DFT results

Formula  Space group  Functional  Density of states within about 0.4 eV of the Fermi level [states/eV per atom]
NbAlRu  Pmma  r2SCAN+D3(BJ)-ATM  0.632